Computed values

Within Hartree-Fock, ZnAl4As4S (space group R3m) (on the lattice of ZnGa4As4S) is found to have a calculated band gap of 7.63 eV.

Within hybrid DFT (HSE06), PdInO2 (space group P63/mmc) is found to have a calculated band gap of 0.00 eV.

Ag$_2$HgGeS$_2$Te$_2$ (space group C2, no. 5) was studied in DFT (r2SCAN), where its calculated band gap equals 0.30 eV.

Within DD-r2SCANH+SOC, ordered Mg$_{0.5}$Zn$_{0.5}$S$_{0.25}$Te$_{0.5}$Se$_{0.25}$ (space group Pm, no. 6) is found to have a calculated band gap of 2.60 eV.

Within hybrid DFT (HSE06), SnBi$_2$Te$_4$ (space group R$\bar{3}$m, no. 166) is found to have a calculated band gap of 0.83 eV.

Within DFT (r2SCAN), Ba$_2$CaS$_3$ (space group P$\bar{3}$m1, no. 164) is found to have a calculated band gap of 2.49 eV.

Within DFT (r2SCAN), CaIn4Sb2 (space group R-3m) is found to have a calculated band gap of 0.00 eV.

Within MS2, PtZnSi (space group P4/nmm, no. 129) is found to have a calculated band gap of 0.00 eV.

Within CAM-B3LYP, Ca$_4$Sc$_4$Ga$_2$O$_{13}$ (space group I$\bar{4}$2m, no. 121) is found to have a calculated band gap of 8.04 eV.

Within hybrid DFT (HSE06), SbNO (space group P3$_2$, no. 145) is found to have a calculated band gap of 2.23 eV.

Within LAK, YTaAs (space group I4/mmm, no. 139) is found to have a calculated band gap of 0.00 eV.

Within DFT (LDA), RbLaIn$_2$Cl$_6$ (space group R3, no. 146) is found to have a calculated band gap of 3.33 eV.

Within hybrid DFT (HSE06), CsGaCl$_3$ (space group P$\bar{1}$, no. 2) is found to have a calculated band gap of 5.00 eV.

Within DFT (r2SCAN), Sc3Tl2InTe6 (space group C2/m) (remark: doubtful: the gap is so narrow that the bands may be crossed or inverted) is found to have a calculated band gap of 0.05 eV.

Zr$_2$As (space group P4/nmm, no. 129) was studied in vdW-DF3-opt2, where its calculated band gap equals 0.00 eV.

Ag2TeF6 (space group P-31m) was studied in TASK, where its calculated band gap equals 3.01 eV.